| compound | symmetry | system | functional | remark | result |
|---|---|---|---|---|---|
| lanthanum cobalt platinum germanide La<sub>2</sub>CoPtGe<sub>4</sub> | Amm2 | (110) surface, 6.1 Å film | PET-OMat-S (machine-learned potential) | - | γ<sub>surf</sub> 1.0 J/m2 |
| PtS<sub>7</sub>Sn<sub>2</sub>TeV | Cm | - | LDA | - | net magnetization 0.1 μB per atom |
| orthorhombic CuO<sub>2</sub>Sr (100) | - | 5.4 Å film | HISS | - | mean density of states in a window of roughly ±0.2 eV centred on E<sub>F</sub> 0.278 states/eV per atom |
| O<sub>8</sub>P<sub>2</sub>W | C2/m | Si<sub>P</sub> defect (site 2 of 2), 1 in 8 | HSE06 | doubtful | theoretical widest band gap in the vicinity of the Fermi level 2.260 eV |
| intermetallic Pt<sub>2</sub>CuIn | I4/mmm | V<sub>Cu</sub><sup>0</sup> defect, 32-atom cell, from the pure elements | r²SCAN+SOC | - | E<sub>f</sub> 0.7 eV |
| H<sub>2</sub>S<sub>2</sub>SeTh<sub>2</sub> | - | Ce<sub>Th</sub> defect in a sheet, 25% Ce | r²SCAN+D4 | doubtful | CBM depth below vacuum 6.2 eV |
| intermetallic V<sub>3</sub>Ru<sub>5</sub> (100) | Pbam | 5.2 Å film | PBEsol | - | γ<sub>surf</sub> 3.2 J/m2 |
| strontium nickel germanide Sr<sub>2</sub>NiGe | R3m | V<sub>Sr</sub><sup>0</sup> defect (site 1 of 2), 28-atom cell, from the pure elements | r2SCAN | - | E<sub>f</sub> 2.3 eV |
| HfPd3 | Pm-3m | Zr substituting for Hf, 1 in 8 | HSE06 | - | substitution energy 0.2 eV |
| F<sub>2</sub>I<sub>2</sub>O<sub>6</sub>Sn | P2<sub>1</sub> | V<sub>I</sub><sup>0</sup> defect (site 2 of 2), 44-atom cell, from the pure elements | vdW-DF-cx | doubtful: it includes the strain energy of another functional's geometry | E<sub>f</sub> 2.7 eV |
| As<sub>2</sub>P<sub>6</sub>Sc<sub>3</sub>Y<sub>5</sub> | R-3m | - | PET-OMAD-S (machine-learned potential) | - | E<sub>f</sub> -1.6 eV per atom |
| intermetallic Ni<sub>6</sub>Cu<sub>7</sub>Al | Amm2 | - | PET-OMat-S (machine-learned potential) | - | bulk elastic modulus 167 GPa |